Hf0.5Zr0.5O2 (polar orthorhombic, No. 29) doped with La on 6.25% of cation sites and Cl on 3.12% of anion sites, zero stress, single Hf15Zr15La2O62Cl2 SQS, single domain, axis 1 ∥ long axis, axis 3 ∥ P (fluorite reference); LDA (remark: not checked against measurements); 33 component of the piezoelectric stress tensor e -1.65 C/m²; 31 component of the piezoelectric stress tensor e -1.24 C/m²; 32 component of the piezoelectric stress tensor e -1.59 C/m²; 15 component of the piezoelectric stress tensor e -0.15 C/m²; 24 component of the piezoelectric stress tensor e 0.63 C/m²
isolated Na adatom on NH-terminated TiN(111) (1 ML NH on the sites of the next N layer); r2SCAN+rVV10 (remark: an idealized termination); adatom–H bond length (shortest) at the lowest-barrier diffusion transition state 2.28 Å; saddle-point height over the outermost atom of the clean surface, lowest-energy hopping path 0.72 Å; Bader charge at the saddle point of the lowest-barrier hop 0.83 e; absolute value of the Hirshfeld-projected spin moment on the adatom, easiest-hop TS 0.00 μ_B
c-silicon, S_{Si}-Sb_{Si} associate, charge 0, spin 1/2, about C3v symmetry, nucleus: Si with 4 Si at 2.36 to 2.37 Å, 5.87 Å from the atom with the most spin, mean of 6 alike; PBEsol on HSE06 geometries (remark: the cell is far too small for this state); site spin magnetisation (Voronoi-cell integration) 0.007 electrons
vanadium trialuminide in I4/mmm, No. 139, D0₂₂, (001)[010] shear, other stress components relaxed; r2SCAN (remark: past the first instability in r2SCAN); length of the most stretched V–Al bond at 24.5% shear strain 3.322 Å; length of the most stretched V–Al bond at 26.8% shear strain 3.386 Å; length of the most stretched V–Al bond at 28% shear strain 3.424 Å; length of the most stretched V–Al bond at 29.8% shear strain 3.480 Å
zinc blende indium phosphide in F-43m, No. 216, Cd_{In}-Si_{In} associate, charge 0, atom: P with 1 Si at 2.26 Å, 2 In at 2.60 Å and 1 Cd at 2.61 Å, 2.3 Å from the defect; PBEsol ΔSCF on r2SCAN geometries (remark: such values missed their lab check, which had only other elements; one k-point can split like atoms by about 0.3 eV); P 2p core-level shift relative to the perfect crystal 0.19 eV
rutile germanium dioxide in P42/mnm, No. 136, F_{O}-N_{O} associate, charge +1, spin 1/2, about C2v symmetry, nucleus: Ge with 4 O at 1.81 to 1.89 Å, 1 N at 1.89 Å and 1 F at 2.07 Å, 1.89 Å from the atom with the most spin, mean of 2 alike; HSE06; ⁷³Ge quadrupolar coupling constant 44.6 MHz; nuclear quadrupole coupling asymmetry η 0.61; site spin magnetisation (Voronoi-cell integration) -0.008 electrons; s contribution to the site's PAW-sphere spin magnetisation -0.007 electrons; p-projected spin magnetization within the atom's PAW sphere -0.010 electrons; integrated d spin density inside the atomic PAW sphere 0.002 electrons
short-circuited Mo(110)/Hf0.5Zr0.5O2(001)/Mo(110) capacitor with a polar Pca2_1 film, 8 cation layers thick, ordered alloy under +2% biaxial strain, bcc Mo strained to match the film, abrupt interfaces, single domain, polarization relative to cubic fluorite; TASK on r2SCAN+rVV10 geometries (remark: not checked against measurements); E⊥ in the film (normal to the film plane, negative if opposing P) 0.8 MV/cm
Ir(111)-(2×2) with 0.25 ML of O in fcc sites, C atom (in C7H9; bonded to 3 C) of the adsorbed product of the step Ru(EtCp)2 → Ru(EtCp)* + EtCp*, areal coverage of 0.98 per square nanometer; PBEsol ΔSCF on r2SCAN+rVV10 geometries (remark: not checked against measurements; the product may have lower forms); core-level C 1s binding-energy shift (relative to C bonded to 3 C and Ru in gaseous Ru(EtCp)2, after adding the adsorbate-free surface's work function) -0.71 eV
the reaction Ni(EtCp)2(g) + 5 chd(g) → Ni(s) + 2 EtCpH(g) + 5 C6H6(g) + 4 H2(g), EtCpH: 1-ethylcyclopentadiene, chd: 1,3-cyclohexadiene; r2SCAN+rVV10//rev-vdW-DF2 (remark: this method missed its lab check, putting depositions too far uphill); ΔE_elec of reaction -1.22 eV; thermodynamic driving force as ΔG of reaction at 200 °C, each gas at 1 bar -4.88 eV; thermodynamic driving force as ΔG of reaction at 300 °C, each gas at 1 bar -5.46 eV; thermodynamic driving force as ΔG of reaction at 400 °C, each gas at 1 bar -6.06 eV
SiH3Cl* → SiH3* + Cl* step on Ni/Si-terminated NiSi(111) carrying 1.9 preadsorbed N,N'-dimethylacetamidinate (Me-amd) ligands per nm², 1.54 nm² cell, Me-amd: N,N'-dimethylacetamidinate; rev-vdW-DF2 (remark: this method missed its lab check on clean surfaces' barriers; an adsorbed state may be short-lived; the saddle has no imaginary mode on a rigid slab; the layer rearranges into a higher form than its reference, and a lower one may exist; the search may have missed a lower arrangement of the layer; a lower path, on which other bonds change too, may exist; the barrier may be too low, as DFT didn't follow the whole path; getting through the layer probably has a higher barrier); energy barrier for the surface reaction from the adsorbed initial state 0.51 eV
amorphous InGaZnO4 surface carrying 6.9 × 10¹⁴ OH/cm², band of the Hf-O stretch of OH bonded to Hf and In (mixed with the bend of OH bonded to Ga and In; one mode per cell) at the reacting site before the step O-H* + O-HfCl3* → (O)2HfCl2* + HCl (earlier: HfCl4 binds at O-H and loses Cl as HCl), A_cell = 1.2 nm²; r2SCAN+rVV10 (remark: such values missed their lab check in r2SCAN+rVV10; one small patch, and a learned potential made the glass); wave number (harmonic) 529 cm^-1
aqueous conversion of [Ce(C5H8NO2)(H2O)7]²⁺ (capped square antiprismatic, doublet, ligand bound by 1 amine N and 1 carboxyl O) to [Ce(C5H8NO2)(H2O)8]²⁺ (capped square antiprismatic, doublet, ligand bound by 1 carboxyl O), balanced by liquid water; ligand, in any protonation state: L-prolinate; ωB97M-V/SMD//B3LYP-D4 with 12 explicit outer waters and a learned potential's vibrations (remark: not checked against measurements; unsure by about 10 kJ/mol); standard free energy change ΔG° at 25 °C 7.0 kJ/mol
rhodium silicide in Pnma, No. 62, substrate-free layer, 0.77 nm thick, parallel to the (010) plane, 5-layer slab at 300 K, current in the [001] direction; r2SCAN (remark: not checked against measurements; magnetic here, unlike the bulk, perhaps spuriously; functionals differ widely on its moments); ballistic conductance per width G/W at -0.2 eV relative to the Fermi level 2.75 G₀/nm; ballistic conductance per width G/W at -0.1 eV relative to the Fermi level 2.86 G₀/nm; ballistic conductance per width G/W at +0.1 eV relative to the Fermi level 3.05 G₀/nm; ballistic conductance per width G/W at +0.2 eV relative to the Fermi level 3.20 G₀/nm
Ta atom dissolved interstitially in amorphous Si2N2O, charge state +2, ground-state site in each structural model, averaged over models; r2SCAN (remark: this method missed its lab check; a learned potential made the glass; the guest binds to a flaw of the glass in some cells); distance between Ta and the closest atom 1.93 Å
amorphous In-Ga mixed oxide with a molar In-to-Ga ratio of 1:2, O atom (bonded to 1 In and 2 Ga; 2.91 Å from the defect) at interstitial H (charge +1; as a hydroxyl; nearest metals Ga at 2.3 Å, Ga at 2.5 Å, Ga at 2.6 Å, In at 2.8 Å and In at 2.9 Å); LAK on r2SCAN geometries (remark: such values missed their lab check; a learned potential made the glass); ¹⁷O quadrupole coupling constant (C_Q) 5.58 MHz
Pca2₁ Hf0.5Zr0.5O2 with 12.5% Gd on cation sites, compensated by vacancies on 3.12% of O sites, (001) film with εxx = εyy = -2% in the film plane, one Hf14Zr14Gd4O62 SQS supercell, homogeneous reversal via space group Pbcm, O atoms traversing the cation planes; PBEsol (remark: not checked against measurements); ΔEsw (switching barrier) 170.8 meV per formula unit; energy difference between the reversed and initial states at fixed dopant positions 25.7 meV per formula unit; spontaneous polarization Ps (half the switched charge along c) 71.1 μC/cm2
Al0.67Sc0.33N in the NaCl (B1) structure containing 8.33% zinc and 8.33% titanium on the metal sites, 0 GPa, Al24Sc16Ti4Zn4N48 quasirandom supercell, single configuration; r2SCAN (remark: the same calculation in r2SCAN+rVV10 missed its lab check); relative energy with respect to the wurtzite phase 98.8 meV per formula unit
hydroxylated wz-ZnO(0001) at a bridging-OH density of 5.6 nm⁻², reaction O-H* + InCl3 → O-InCl2* + HCl (first ligand exchange), lateral cell size 1.08 nm²; transition-state theory on r2SCAN+rVV10 (remark: this method missed its lab check on barriers; the polar slab has an unscreened field; the products lie above the transition state; the saddle may be that of another motion); base-10 logarithm of the rate constant (in s⁻¹) for surmounting the barrier from an intermediate at 100 °C -14.9; base-10 logarithm of the rate constant (in s⁻¹) for surmounting the barrier from an intermediate at 200 °C -8.6; base-10 logarithm of the rate constant (in s⁻¹) for surmounting the barrier from an intermediate at 300 °C -4.4; base-10 logarithm of the rate constant (in s⁻¹) for surmounting the barrier from an intermediate at 400 °C -1.5
gaseous Mn(OH)2, name: dihydroxomanganese; binary-encounter-Bethe (BEB) theory on G0W0 levels//ωB97X-D3(BJ) (remark: not checked against measurements); total electron ionization cross section at 10 eV 0.000403 Å²; total electron ionization cross section at 12 eV 0.274 Å²; total electron ionization cross section at 15 eV 1.18 Å²; total electron ionization cross section at 20 eV 2.79 Å²; total electron ionization cross section at 30 eV 5.04 Å²; total electron ionization cross section at 50 eV 7.18 Å²
beta-silicon nitride in P63/m, No. 176, Os_{Si}, charge -1, spin 1/2, about Cs symmetry, nucleus: Si with 4 N at 1.66 to 1.75 Å, 3.09 Å from the atom with the most spin, mean of 2 alike; HSE06 (remark: the isotropic part lacks core polarization); Fermi-contact hyperfine coupling a for silicon-29 -33.7 MHz; ²⁹Si dipolar hyperfine coupling T (A∥ = a_iso + 2T) -1.81 MHz
the reaction cyclo[C(O)CH2CH2CCHCH2CH2CH]* → cyclo[C(O)CCH2CH2CHCCH2CH2]* + H* on Pt(111); harmonic transition-state theory on rev-vdW-DF2 (remark: this method missed its lab check on barriers); log10 of the forward rate coefficient in s⁻¹ at 200 °C 8.9; log10 of the forward rate coefficient in s⁻¹ at 300 °C 9.6; log10 of the forward rate coefficient in s⁻¹ at 400 °C 10.1; common logarithm of the rate constant of the back reaction in s⁻¹ per site, at 300 °C and unit coverages 7.4
non-crystalline Al2O3 carrying 7.2 OH per nm² of surface, N atom (in C12H31MoN4; bonded to C and Mo; one of 2 alike) of reacted Mo(NtBu)2(NMe2)2 (turned into C12H31MoN4 (with H from the slab, on O)), areal coverage of 0.45 per square nanometer; HSE06 ΔSCF on r2SCAN+rVV10 geometries (remark: its lab check passed, but had no case like this; one small patch, and a learned potential made the glass; the surface is metastable, as it has a lower form; other products may be lower); N 1s binding energy (referenced to the vacuum level of the adsorbate-free surface, calibrated to one measured line) 402.89 eV
superlattice of alternating rutile TiO2 and ZrO2 layers in the (101) orientation, 3 then 1 cation planes per repeat, cell relaxed to zero stress and then held fixed, P21/c symmetry, axes referred to ideal rutile, one domain, 0 K; LDA (remark: the same calculation in r2SCAN+rVV10 missed its lab check; the rutile cell can't hold a distortion that may lower it; undoped rutile TiO2 comes out much too soft); relative permittivity perpendicular to the layers, evaluated between ±1 MV/cm 131; field-induced out-of-plane polarization at 1 MV/cm 11.53 μC/cm2; dielectric energy density under a field of 1 MV/cm applied normal to the layers 5.73 J/cm³
orthorhombic (oIII, Pca2_1) ZrO2 with 1.56% of its oxygen sites left vacant without charge compensation, coherent with the polar phase's (001) plane at -2% biaxial strain, in its own energetically preferred orientation, Zr32O63 simulation cell; HSE06 on r2SCAN+rVV10 geometries (remark: not checked against measurements); E_HOMO − E_HOMO(polar Pca2_1 film), anion-aligned 0.02 eV; CBM relative to the polar Pca21 film's CBM, anion-aligned -0.08 eV